According to r²SCAN, ordered P-for-Ge substitution (1 per 16 Ge sites) in Ge (Fd3̄m, cubic) (neutral Ge15P cell of symmetry R3m, in tension along [111], other stresses relaxed) has a transverse strain ε_⊥ orthogonal to [11̄0] and the load under an applied tensile strain of 1% of -0.3 %, a transverse strain ε_⊥ orthogonal to [11̄0] and the load under an applied tensile strain of 2.5% of -0.6 %, a transverse strain ε_⊥ orthogonal to [11̄0] and the load under an applied tensile strain of 5% of -1.0 %, a transverse strain ε_⊥ orthogonal to [11̄0] and the load under an applied tensile strain of 7.5% of -1.3 %, a transverse strain ε_⊥ orthogonal to [11̄0] and the load under an applied tensile strain of 10% of -1.6 % and a transverse strain ε_⊥ orthogonal to [11̄0] and the load under an applied tensile strain of 12.5% of -1.8 %.

According to r²SCAN, Nb (Im-3m) (in tension along [100], other stresses relaxed) (remark: past the first instability in r2SCAN) has a transverse strain ε_⊥ orthogonal to [010] and the load under an applied tensile strain of 5% of -1.6 %.

At the r²SCAN level, CdS (F4̄3m, cubic) (in tension along [111], other stresses relaxed) shows a transverse strain ε_⊥ orthogonal to [11̄0] and the load under an applied tensile strain of 1% of -0.3 %, a transverse strain ε_⊥ orthogonal to [11̄0] and the load under an applied tensile strain of 2.5% of -0.8 %, a transverse strain ε_⊥ orthogonal to [11̄0] and the load under an applied tensile strain of 5% of -1.5 %, a transverse strain ε_⊥ orthogonal to [11̄0] and the load under an applied tensile strain of 7.5% of -2.2 %, a transverse strain ε_⊥ orthogonal to [11̄0] and the load under an applied tensile strain of 10% of -2.8 % and a transverse strain ε_⊥ orthogonal to [11̄0] and the load under an applied tensile strain of 12.5% of -3.3 %.

According to r²SCAN, ordered C-for-N substitution (1 per 8 N sites) in TiN (Fm3̄m, cubic) (neutral Ti8N7C cell of symmetry Fm-3m, in tension along [100], other stresses relaxed) has a [010] lateral strain at a longitudinal tensile strain of 15% of -2.2 %, a [010] lateral strain at a longitudinal tensile strain of 17.5% of -2.5 % and a [010] lateral strain at a longitudinal tensile strain of 20% of -2.8 %.

According to r²SCAN, ZrC (Fm3̄m, cubic) (in tension along [111], other stresses relaxed) has a transverse strain ε_⊥ orthogonal to [11̄0] and the load under an applied tensile strain of 1% of -0.2 %, a transverse strain ε_⊥ orthogonal to [11̄0] and the load under an applied tensile strain of 2.5% of -0.5 %, a transverse strain ε_⊥ orthogonal to [11̄0] and the load under an applied tensile strain of 5% of -0.9 %, a transverse strain ε_⊥ orthogonal to [11̄0] and the load under an applied tensile strain of 7.5% of -1.3 %, a transverse strain ε_⊥ orthogonal to [11̄0] and the load under an applied tensile strain of 10% of -1.6 % and a transverse strain ε_⊥ orthogonal to [11̄0] and the load under an applied tensile strain of 12.5% of -1.9 %.

According to r²SCAN, TaSi₂ (P6₂22, hexagonal) (C40 structure, in tension along [2-1-10], other stresses relaxed) has a transverse strain ε_⊥ orthogonal to [0001] and the load under an applied tensile strain of 1% of -0.1 %, a transverse strain ε_⊥ orthogonal to [0001] and the load under an applied tensile strain of 2.5% of -0.3 %, a transverse strain ε_⊥ orthogonal to [0001] and the load under an applied tensile strain of 5% of -0.6 %, a transverse strain ε_⊥ orthogonal to [0001] and the load under an applied tensile strain of 7.5% of -0.9 %, a transverse strain ε_⊥ orthogonal to [0001] and the load under an applied tensile strain of 10% of -1.2 % and a transverse strain ε_⊥ orthogonal to [0001] and the load under an applied tensile strain of 12.5% of -1.3 %.

At the r²SCAN level, ordered Sc-for-W substitution (1 per 16 W sites) in W (Im3̄m, cubic) (neutral W15Sc cell of symmetry Pm-3m, in tension along [100], other stresses relaxed) shows a [010] lateral strain at a longitudinal tensile strain of 1% of -0.3 %, a [010] lateral strain at a longitudinal tensile strain of 2.5% of -0.7 %, a [010] lateral strain at a longitudinal tensile strain of 5% of -1.3 %, a [010] lateral strain at a longitudinal tensile strain of 7.5% of -2.0 %, a [010] lateral strain at a longitudinal tensile strain of 10% of -2.7 % and a [010] lateral strain at a longitudinal tensile strain of 12.5% of -3.4 %.

At the r²SCAN level, AlAs (F4̄3m, cubic) (in tension along [211], other stresses relaxed) shows a transverse strain ε_⊥ orthogonal to [011̄] and the load under an applied tensile strain of 1% of -0.1 %, a transverse strain ε_⊥ orthogonal to [011̄] and the load under an applied tensile strain of 2.5% of -0.4 %, a transverse strain ε_⊥ orthogonal to [011̄] and the load under an applied tensile strain of 5% of -0.9 %, a transverse strain ε_⊥ orthogonal to [011̄] and the load under an applied tensile strain of 7.5% of -1.4 %, a transverse strain ε_⊥ orthogonal to [011̄] and the load under an applied tensile strain of 10% of -1.9 % and a transverse strain ε_⊥ orthogonal to [011̄] and the load under an applied tensile strain of 12.5% of -2.4 %.

At the r²SCAN level, ZnO (P6₃mc, hexagonal) (wurtzite structure, in compression along [0001], other stresses relaxed) shows a transverse strain along [21̄1̄0] at 0.8% compressive strain of 0.3 %, a transverse strain along [21̄1̄0] at 2% compressive strain of 0.7 %, a transverse strain along [21̄1̄0] at 4% compressive strain of 1.4 %, a transverse strain along [21̄1̄0] at 6% compressive strain of 2.1 %, a transverse strain along [21̄1̄0] at 8% compressive strain of 2.9 % and a transverse strain along [21̄1̄0] at 8.8% compressive strain of 3.2 %.

At the r²SCAN level, ZrN (Fm3̄m, cubic) (under a constant hydrostatic tension of 2 GPa, in tension along [100], other stresses relaxed, stress and strain counted from the hydrostatic state) shows a transverse strain ε_⊥ orthogonal to [010] and the load under an applied tensile strain of 1% of -0.2 %, a transverse strain ε_⊥ orthogonal to [010] and the load under an applied tensile strain of 2.5% of -0.4 %, a transverse strain ε_⊥ orthogonal to [010] and the load under an applied tensile strain of 5% of -0.8 % and a transverse strain ε_⊥ orthogonal to [010] and the load under an applied tensile strain of 7.5% of -1.1 %.

At the r²SCAN level, RuSi (Pm-3m) (in compression along [110], other stresses relaxed) (remark: run without spin, though a magnetic state lies lower at the highest stress) shows an ε_trans (⊥ load, ⊥ [001]) at ε_axial = −0.8% of 0.5 %, an ε_trans (⊥ load, ⊥ [001]) at ε_axial = −2% of 1.2 %, an ε_trans (⊥ load, ⊥ [001]) at ε_axial = −4% of 2.3 %, an ε_trans (⊥ load, ⊥ [001]) at ε_axial = −6% of 3.4 % and an ε_trans (⊥ load, ⊥ [001]) at ε_axial = −8% of 4.5 %.

According to r²SCAN, WC (P6̄m2, hexagonal) (WC-type structure, under a constant hydrostatic tension of 2 GPa, in tension along [0001], other stresses relaxed, stress and strain counted from the hydrostatic state) (remark: past the first instability in r2SCAN) has a [21̄1̄0] lateral strain at a longitudinal tensile strain of 12.5% of -1.8 %, a [21̄1̄0] lateral strain at a longitudinal tensile strain of 15% of -2.0 %, a [21̄1̄0] lateral strain at a longitudinal tensile strain of 17.5% of -2.3 %, a [21̄1̄0] lateral strain at a longitudinal tensile strain of 20% of -2.6 %, a [21̄1̄0] lateral strain at a longitudinal tensile strain of 22.5% of -3.0 % and a [21̄1̄0] lateral strain at a longitudinal tensile strain of 25% of -3.4 %.